| Formula | Symmetry | Functional | Remark | Net moment [μB/atom] |
|---|---|---|---|---|
| TlCr3Se5 | C2/m | r²SCAN | - | 1.0 |
| Cs2NaAcCl6 | Fm-3m | r2SCAN0 | - | 0.0 |
| LiMnCrS4 | Imma | GGA-PBE | - | 0.9 |
| KLuP2S6 | P21 | r²SCAN | - | 0.0 |
| W2Al | P-3m1 | GGA-PBE | - | 0.0 |
| Pb2MgF6 | C2/c | HSE | - | 0.0 |
| Mg2NbO3(BO3) | R3 | r2SCANh | - | 0.0 |
| ScPtAs | Pnma | r²SCAN | - | 0.0 |
| Li5Fe3O8 | P2/m | r²SCAN | - | 0.0 |
| Mn4CSe2 | I4_122 | r²SCAN | - | 0.0 |
| Cs2SrCaH6 | Fm-3m | r²SCAN | - | 0.0 |
| CoIn2VO6 | Pc | r2SCAN+U | - | 0.4 |
| Cs2CrCl6 | I4/mmm | r2SCAN+U+rVV10 | the magnetic order is undecided | 0.0 |
| Cs2NaTaTe4 | I-42m | r2SCAN+rVV10 | - | 0.0 |
| La2NiCrO6 | P2_1/c | r2SCAN+U | - | 0.4 |
| LiSiBO4 | I-4 | HSE | - | 0.0 |
| anti-Ruddlesden–Popper Ba4As2O | - | GGA-PBE | - | 0.0 |
| CoNiAl2 | P4/mmm | r²SCAN | - | 0.2 |
| NaNi2P2 | P4/mmm | r2SCAN+rVV10 | - | 0.1 |
| AgFeSe2 | Pna2_1 | r2SCAN+rVV10 | - | 0.0 |
| NaPbF3 | R3c | r2SCAN+rVV10 | - | 0.0 |
| BaPt2Ag3 | P6/mmm | r²SCAN | - | 0.0 |
| Ba2BiSbO6 | R-3 | GGA-PBE | - | 0.0 |
| Cs2CdCl4 | Fd-3m | GGA-PBE | - | 0.0 |